Simulation summary

With r2SCAN meta-GGA, we obtain for Ru4GaAl4Ge [P4mm] a bulk modulus B of 196 GPa.
Calculations on the (10-14) surface plane of Ti2Ta2AlC3 [R-3m] with r2SCAN meta-GGA yield a surface energy of 2.2 J/m2.
Calculations on Na2Ba4(O2)5 [C2/m] with derived from HSE06, and from the study of self-trapping (r2SCAN, with the carrier's self-interaction removed), with any spin-orbit correction yield a calculated Eg (incl. any SOC shift) − STH level depth of 1.50 eV.
With HSE06 hybrid DFT, we obtain for Gd8AgGa7O24 [P21/c] a calculated E_gap of 1.8 eV.